First-principles data

Crystal & Case & Method & Remark & Result \\
\hline
distorted form of the adsorbate-free c-TaN(100) surface & surface Ta atom (bonded to 5 N, and to Cl of the adsorbate; 0.5 Å below the adsorbate-free surface's top heavy atom) beside reacted SiMe3Cl (split into C3H9Si (on Ta) and Cl (on Ta)), adsorption density 0.65 nm⁻² & r2SCAN ΔSCF on r2SCAN+rVV10 geometries & its lab check passed, but had no case like this; the thin slab distorts; the surface is metastable, as it has a lower form; the slab is probably too thin, so it may be 0.4 eV off; its calibration, in a metal, may not carry over; other products may be lower & binding energy E$_b$ of the tantalum 4f7/2 level with respect to the Fermi energy after calibration to one experimental line 24.05 eV \\
bare (110)-oriented tantalum surface & surface Ta atom (bonded to 10 Ta, and to 2 C and 2 O of the adsorbate; level with the adsorbate-free surface's top heavy atom) beside the adsorbed product of the step Ru(dmbd)(CO)3 → Ru(dmbd)(CO)2* + CO* (dmbd = 2,3-dimethylbutadiene), adsorption density 0.81 nm⁻² & PBEsol ΔSCF on r2SCAN+rVV10 geometries & its lab check passed, but had no case like this; the product may have lower forms & binding energy E$_b$ of the tantalum 4f7/2 level with respect to the Fermi energy after calibration to one experimental line 22.33 eV; binding energy offset of the tantalum 4f7/2 photoemission peak from the substrate's own peak 0.77 eV \\